DFT results

Ga₄AsSb₂P in Pm, #6
functional: r2SCAN+D3(BJ)
calculated VBM–CBM gap: 0.00 eV